DFT results

the reaction SiH4* → SiH3* + H* on Ru/Si-terminated CsCl-type RuSi(110) precovered with 2.1 tmm per nm² (0.97 nm² cell, tmm: trimethylenemethane) was studied in rev-vdW-DF2, where its Si-H bond length in the transition state (breaking bond) equals 3.24 Å, its rigid-slab imaginary frequency at the first-order saddle point, given as a positive number equals 516 cm^-1, its q_ads(TS), net Bader charge equals -0.09 e and its ZPE correction to Ea,fwd equals -0.07 eV.
SiH4* dissociation to SiH3* + H* on the Co/Si termination of CoSi(100), EtCp-precovered at 1.9 nm⁻² (periodic surface cell of 1.56 square nanometres) was studied in rev-vdW-DF2 (remark: the saddle has no imaginary mode on a rigid slab; the saddle is mainly another motion than the bond's breaking), where its Si-H bond length in the transition state (breaking bond) equals 1.98 Å, its q_ads(TS), net Bader charge equals -0.15 e and its ZPE correction to Ea,fwd equals -0.05 eV.
Within rev-vdW-DF2, the surface step Si2H6* + F* → SiH3SiH2* + HF* on the Mo/Si-terminated (110) surface of tetragonal MoSi2 is found to have a Si-H bond length in the transition state (breaking bond) of 1.80 Å, a r(H···F) of the newly forming bond in the transition structure of 1.23 Å, a rigid-slab imaginary frequency at the first-order saddle point, given as a positive number of 944 cm^-1, a q_ads(TS), net Bader charge of -0.87 e and a ZPE correction to Ea,fwd of -0.13 eV.
Within rev-vdW-DF2, the reaction Si3H8* + I* → SiH3SiH2SiH2* + HI* on Si-terminated NbSi2(10-12) precovered with 5.2 I per nm² (1.53 nm² cell) (remark: the barrier may be too high, as the path starts above the reactants' lowest state; the surface itself rearranges) is found to have a Si-H bond length in the transition state (breaking bond) of 1.75 Å, a r(H···I) of the newly forming bond in the transition structure of 2.01 Å, a rigid-slab imaginary frequency at the first-order saddle point, given as a positive number of 576 cm^-1, a q_ads(TS), net Bader charge of -0.30 e and a ZPE correction to Ea,fwd of -0.08 eV.
Within rev-vdW-DF2, the reaction Si2H6* → SiH3SiH2* + H* on Si-terminated C54-TiSi2(111) precovered with 1.7 C6H6 per nm² (1.82 nm² cell) is found to have a Si-H bond length in the transition state (breaking bond) of 2.37 Å, a rigid-slab imaginary frequency at the first-order saddle point, given as a positive number of 44 cm^-1, a q_ads(TS), net Bader charge of -0.68 e and a ZPE correction to Ea,fwd of 0.00 eV.